gas-phase abstraction Ti(N(CH3)2)2Cl2 + NH2 → Ti(CH3NCH2)(N(CH3)2)Cl2 + NH3 by r²SCAN-D4//ωB97X-D3(BJ) (remark: the same calculation in ωB97M-V missed its lab check on transition metals' reaction enthalpies) → heat of reaction ΔH at 298 K -77.0 kJ mol⁻¹
bare cubic TaN(100), distorted, N atom (bonded to 2 C and Sn; N-C 1.45 Å, N-Sn 2.07 Å) of intact adsorbed Sn(NMe2)4, coverage 0.65 per nm² by r²SCAN on r²SCAN+rVV10 geometries (remark: the thin slab distorts; the surface is metastable, as it has a lower form; at best metastable, as a reacted form is lower; the hole is probably overscreened in this small cell; a charge-transfer final state, so the main line may lie higher) → Bader charge on N in the core-hole state, including the charge of the hole -1.18 e, change in adsorbate Bader electron population from the ground state to the core-hole state (overestimates electron transfer) 0.75
HfO4Zr [Pc, #7], fluorine–yttrium defect pair (FO–YHf), polar orthorhombic phase, Hf and Zr in alternate (001) planes, charge -1, spin 1/2, on the O site with 1 Hf and 2 Zr at a mean 2.11 Å, about C1 symmetry, nucleus: Zr with 6 O at 2.11 to 2.39 Å and 1 F at 2.18 Å, with the most spin by HSE06 (remark: hardly checked against measurements for such a metal; this charge is never the stable one; much of the isotropic part may be the PAW potential's error; the isotropic part is numerically unsure by about 3 MHz; the orbital term is left out, and may be large; the isotropic part lacks core polarization) → ⁹¹Zr isotropic hyperfine coupling constant 74.3 MHz
F diffusion along the Σ5 (001) twist grain boundary in bcc Mo by r²SCAN (remark: this method missed its lab check) → energy barrier for interstitial fluorine migration parallel to [310] 0.70 eV, energy barrier for interstitial fluorine migration parallel to [-130] 0.70 eV
Pt(111)/w-Al0.67Sc0.33N(0001)/Pt(111) capacitor in short circuit, 8 cation planes thick, ordered alloy with zigzag chains of the rarer cation, fcc Pt strained to fit the film, abrupt single-domain model, with Nb in place of the metal of the electrode's first plane at its top interface by LDA on r²SCAN+rVV10 geometries (remark: not checked against measurements; an electrode reconstructed) → difference in average electron barrier height of the two interfaces (polarization up minus down) 0.17 eV, energy difference between the two polarisation directions (upward minus downward) 2.67 J/m²
cubic O3Y2, calcium–hafnium defect pair (CaY–HfY), charge -1, spin 1/2, on the Y site with 6 O at a mean 2.28 Å and the Y site with 6 O at a mean 2.28 Å, about C1 symmetry, nucleus: O with 4 Y at 2.22 to 2.28 Å, 4.15 Å from the atom with the most spin by r²SCAN on HSE06 geometries (remark: in a test radical the isotropic part was over 25% off the all-electron value) → isotropic ¹⁷O hyperfine constant A_iso -18.2 MHz, anisotropic part b of the ¹⁷O hyperfine interaction (A∥ = a_iso + 2b) -3.89 MHz
hexagonal La2O3 [P-3m1], N on O's site next to Si on La's site, charge +3, spin 1/2, on the O site with 4 La at a mean 2.39 Å, about C1 symmetry, nucleus: La with 7 O at 2.30 to 2.86 Å, 3.63 Å from the atom with the most spin by DD-PBE0 on HSE06 geometries (remark: the isotropic part lacks core polarization) → isotropic HFCC for lanthanum-139 8.25 MHz, axial component T of the ¹³⁹La A-tensor (A∥ = a_iso + 2T) 3.45 MHz
sinoite (N2OSi2), aluminum–nitrogen defect pair (AlSi–NO), charge 0, spin 1, about C1 symmetry, nucleus: Si with 4 N at 1.69 to 1.75 Å, 1.75 Å from the atom with the most spin by DD-PBE0 on HSE06 geometries (remark: the isotropic part lacks core polarization) → ²⁹Si isotropic hyperfine coupling constant 25.8 MHz, ²⁹Si anisotropic HFCC A_aniso (A∥ = A_iso + 2A_aniso) -0.51 MHz
amorphous InGaZn4O7 with an amorphous HfO2 overlayer, O atom (bonded to 1 H at 1.00 Å, 1 Zn at 1.99 Å and 1 In at 2.08 Å; bonded to the added H; 2.1 Å into the amorphous InGaZn4O7 from the interface) at N on O's site with added H (charge +6; 4.0 Å into the amorphous InGaZn4O7 from the interface) in a stack by HSE06 ΔSCF (remark: atoms' shifts narrowly missed their lab check; one small model of the interface; includes a wider rearrangement of the stack; an unsure alignment; atoms move off their sites) → core-level shift (CLS) of O 1s from its mean binding energy inside the pristine (defect-free) amorphous InGaZn4O7 1.45 eV
hexagonal GaN, manganese–phosphorus defect pair (MnGa–PN), charge +2, spin 1, about C3v symmetry, nucleus: Ga with 4 N at 1.94 to 1.98 Å, 4.82 Å from the atom with the most spin by PBEsol on HSE06 geometries (remark: the isotropic part lacks core polarization) → Fermi contact term for ⁶⁹Ga 0.65 MHz, axial hyperfine coupling constant b of ⁶⁹Ga (with A∥ = a + 2b) 0.23 MHz
MoN [Pnma, #62], molybdenum-site hafnium (HfMo), chemical potentials bounded by the elemental phases or spontaneous vacancy formation, competing compounds not considered by RPBE on r²SCAN geometries (remark: not checked against measurements; the perfect host can distort, which makes this less sure) → dissolution energy of Hf from bulk Hf (Mo-rich) -1.88 eV, dissolution energy of Hf from bulk Hf (N-rich) -2.32 eV
inward diffusion of O at the Si-terminated C49-TiSi2(021) surface, axes a < c < b, 1.2 O atoms/nm², from its most stable site up to 2.37 Å deep to that 2.37 to 4.73 Å deep by r²SCAN+rVV10 on rescaled rev-vdW-DF2 geometries (remark: not checked against measurements; the real surface would probably be partly covered by its own adatoms; metastable, as a structure with a displaced host atom lies lower) → overall energy barrier without zero-point correction 1.17 eV
alpha-Ge, gallium–nitrogen defect pair (GaGe–NGe), at the measured lattice, charge 0, C3v symmetry, local vibrational mode: the highest of 2, 2-fold degenerate by RPBE → harmonic wavenumber for a supercell of 64 lattice sites with single-k-point sampling 411 cm-1
amorphous Si28B24N54C8H10 cell representing SiBCN with 8 at.% H, reaction B-C + CH3OH → B-OCH3 + H-C of one molecule with one B-C bond, attack on B (linked to 2 N, 1 C) with C leaving (linked to 2 B, 2 Si, at 99°/111°/118° to the breaking bond), for one representative linkage of 1.55 Å by transition-state theory on r²SCAN+rVV10 (remark: not checked against measurements; the glass is a bond-switching model; this glass's gap and easiest reactions may be those of defects; may be several orders of magnitude too high; no tunnelling or back reaction) → log10 of the rate constant in s⁻¹ from the pre-reaction complex at 25 °C -27.6, lg r at 25 °C (reaction frequency r per bond in s⁻¹, gas uptake equilibrated at 1 bar) -27.6
TiSi [Pnma], Cr migration by the vacancy mechanism, on Ti's site, paired with a vacancy of Ti, axes b < c < a by r²SCAN → QB(Cr, TS) from Bader charge analysis 0.66 e, Cr magnetic moment at the saddle point 2.48 μ_B, relaxation volume ΔV_rel at the transition state 1.5 Å^3, shortest Cr–Si separation in the transition-state geometry 2.52 angstrom, shortest Cr–Ti separation in the transition-state geometry 3.19 angstrom
a-InZnO (In:Zn = 5:1), In atom (bonded to 6 O at 2.09 to 2.43 Å), defect-free, melt-quenched sample 4 by r²SCAN with semicore states (remark: such values missed their lab check, which had only other elements; a learned potential made the glass) → ¹¹⁵In NQCC (C_Q) 104 MHz
Sn-doped InAlP2 (P-4m2, 3.12% of Al sites substituted, 3.4×10²⁰ cm⁻³), ordered alloy, periodic dopants in charge state q = 0, undoped lattice parameters from r2SCAN, w/o SOC by r²SCAN (remark: not checked against measurements; its carriers are neither clearly free nor bound) → conduction valley energy at k = 0.21·Z (from Γ) relative to the CBM in the undoped host 0.133 eV, doped-minus-undoped energy of the conduction valley at 0.21 of the way from Γ to Z relative to the conduction band edge -0.006 eV, energy of the conduction valley at R relative to the band edge in the undoped host 0.264 eV, doped-minus-undoped energy of the conduction valley at R relative to the conduction band edge 0.011 eV
adsorbate-free Co (0001) facet, Ti atom (in Cl2Ti; bonded to 2 Cl, and to 4 Co of the surface) of the adsorbed product of the step TiCl3* → TiCl2* + Cl* (earlier: TiCl4 dissociates at its bond to Cl), at a coverage of 1.19/nm² by r²SCAN ΔSCF on r²SCAN+rVV10 geometries (remark: not checked against measurements; the product may have lower forms; about the mean of a spin-split line; less sure for a transition metal in a compound) → XPS chemical shift of Ti 2p3/2 vs. Ti bonded to 4 Cl in TiCl4(g) (adsorbate-free surface work function added) -5.95 eV, Ti 2p3/2 binding-energy shift excluding final-state relaxation, with the pre-adsorption surface work function added (reference: Ti bonded to 4 Cl in gas-phase TiCl4) -2.03 eV, final-state (FS) term of the Ti 2p3/2 CLS (ref. Ti bound to 4 Cl in TiCl4 gas, adsorbate-free surface WF added) -3.92 eV
reaction Rh(C2H4)2(Cp)* → Rh(cyclo[CCHCHCHCH])(C2H4)2* + H* on Rh(211) by RPBE//rev-vdW-DF2 (remark: an adsorbate's ring lies on the surface, and has nearly left its metal; the barrier may be far too high, as the path may not begin at the reactant's lowest pose; only an estimate, as no saddle converged) → activation energy from the adsorbed reactant 0.66 eV
amorphous oxide with a metal composition of In:Ga:Zn = 1:4:1, O vacancy with one H 3.0 Å away (charge 0; as a hydroxyl; the missing O was bonded to 1 In and 2 Ga; the metals nearest to the vacant site are Ga at 1.4 Å, In at 1.7 Å, Ga at 1.7 Å, Ga at 3.3 Å and Ga at 3.4 Å) by HSE06 on r²SCAN geometries (remark: not checked against measurements; a learned potential made the glass; it may ionize in a larger cell) → rms EPR linewidth ΔB_rms (whole pattern, In, Ga and H hyperfine structure) 425.0 mT, standard deviation σ of the entire In, Ga and H hyperfine pattern in ESR after removing the nucleus with the largest contribution 79.6 mT, fractional spin participation ratio in a supercell of approximately 170 atoms 0.037
amorphous oxide with a metal composition of In:Ga:Zn = 2:1:2, O atom (bonded to 1 In and 2 Zn; 3.43 Å from the defect) at an O vacancy holding one H (charge +1; as H on metal; the missing O was bonded to 2 In and 1 Ga; nearest metals In at 2.0 Å, Ga at 2.0 Å, In at 2.1 Å, Ga at 3.2 Å and Zn at 3.6 Å) by r²SCAN (remark: not checked against measurements; a learned potential made the glass; includes a lasting rearrangement of the glass; without the cell's charged background, about 0.2 eV higher per unit of positive charge; with the core hole its sign may differ) → initial-state O 1s binding energy relative to the average for oxygen in the defect-free film -0.81 eV, initial-state O 1s core-level shift (CLS) from the same atom's binding energy in the pristine structure -0.03 eV
gas-phase dissociative ionization e⁻ + SbPhCl2 → SbCl2⁺ + Ph + 2 e⁻ by CCSD(T)//ωB97X-D3(BJ) (remark: not checked against measurements) → thermochemical onset at 0 K 11.25 eV
cleavage of the Ta(SiH3)F3–F bond in gas-phase Ta(SiH3)F4 by CCSD(T)//ωB97X-D3(BJ) (remark: not checked against measurements) → dissociation energy at 0 K 6.02 eV
Al3Nb [I4/mmm, #139], aluminum-site rhenium (ReAl), lowest-energy inequivalent site by r²SCAN (remark: not checked against measurements) → Re impurity formation energy, referenced to bulk Re and bulk Al 2.17 eV
gas-phase protolysis NbH3Cp2 + HI → NbH3CpI + CpH by transition-state theory with Eckart tunneling on ωB97M-V//ωB97X-D3(BJ) (remark: this method missed its lab check on rates; one step's saddle wasn't found in DFT) → log10 per-collision reaction probability (HPL, 100 °C) -23.9, log10 per-collision reaction probability (HPL, 200 °C) -19.6, log10 per-collision reaction probability (HPL, 300 °C) -16.8, log10 per-collision reaction probability (HPL, 400 °C) -14.8
AbC AbC-stacked SnSSe/ZrSe2 heterobilayer with SnSSe on top, ordered S-Sn-Se from the bottom, stacking notation starts at the bottom, capitals mark anions, common in-plane lattice imposed on the layers by rev-vdW-DF2 (remark: not checked against measurements; sensitive to the choice of valence shells) → van der Waals gap (distance between facing atomic planes) 2.872 angstrom
gas-phase ligand exchange PtH(MeCp)(CH3)2 + AlH3 → PtH2(MeCp)(CH3) + AlH2(CH3) by transition-state theory with Eckart tunneling on r²SCAN-D4//ωB97X-D3(BJ) (remark: not checked against measurements) → common logarithm of the high-pressure limiting rate coefficient in cm³ molecule⁻¹ s⁻¹ at 100 °C -16.9, common logarithm of the high-pressure limiting rate coefficient in cm³ molecule⁻¹ s⁻¹ at 200 °C -16.3, common logarithm of the high-pressure limiting rate coefficient in cm³ molecule⁻¹ s⁻¹ at 300 °C -15.9, common logarithm of the high-pressure limiting rate coefficient in cm³ molecule⁻¹ s⁻¹ at 400 °C -15.6
4-layer stack of WSi2N4 in AbBcBbA CaAbAaC AbBcBbA BcCaCcB stacking, stacking notation starts at the bottom, capitals mark anions by HSE06 on r²SCAN+rVV10 geometries (remark: not checked against measurements) → ΔV (electrostatic potential averaged over atomic sites, layer 2 − layer 1, counted from the bottom) -119.9 mV, ΔV (electrostatic potential averaged over atomic sites, layer 3 − layer 2, counted from the bottom) 126.5 mV, ΔV (electrostatic potential averaged over atomic sites, layer 4 − layer 3, counted from the bottom) 123.1 mV
amorphous oxide with a metal composition of In:Ga:Zn = 1:1:4, O atom (bonded to 1 In, 1 Ga and 2 Zn; 2.47 Å from the defect) at an O vacancy holding one H (charge +1; as H on metal; the missing O was bonded to 2 Ga and 2 Zn; nearest metals Ga at 1.8 Å, Ga at 1.9 Å, Zn at 2.5 Å, Zn at 2.7 Å and Zn at 3.3 Å) by r²SCAN (remark: not checked against measurements; a learned potential made the glass; includes a lasting rearrangement of the glass; without the cell's charged background, about 0.2 eV higher per unit of positive charge; with the core hole its sign may differ) → initial-state O 1s binding energy relative to the average for oxygen in the defect-free film 0.29 eV, initial-state O 1s core-level shift (CLS) from the same atom's binding energy in the pristine structure 0.36 eV
the aqueous cleavage of the Si-Si bond of SiH(OH)-Si on an edge of a ten-atom cage cut from silicon and capped with H, as on a (100) face (a cluster model of silicon) by HF2⁻ with NH4⁺, 3 further explicit waters, etchant at 1 mol/L, its parts already together, associative path by ωB97M-V/SMD//B3LYP-D4 (remark: this method missed its lab check) → G(product complex) − G(separated reactants) at 25 °C -60.7 kJ mol⁻¹
fluorosilicate glass (SiOF) with 7 atomic percent fluorine (model composition Si36F8O68), reaction Si-O + HBr → Si-Br + H-O of one molecule with one Si-O bond, one bond selected for low E_product, r = 1.63 Å, θ(Si–O–Si) = 128°, nearest neighbors of attacked Si: 4 O, of leaving O: 2 Si by r²SCAN+rVV10 (remark: not checked against measurements; the glass is a bond-switching model) → initial-state energy (molecule next to the bond) referenced to the free gas and the bare glass 0.12 eV
V_O with added H near the a-SiO2/a-InGaZnO4 interface (model 2), 0.5 Å deep in a-InGaZnO4, measured from interface 2 by HSE06 (remark: one site in one model; the defect moves or rebonds away from this site; a lower structure may be missing; not checked against measurements) → Eb (positive if bound) vs. interstitial H 5.0 Å into amorphous SiO2, EF at the conduction band minimum of amorphous InGaZnO4 0.27 eV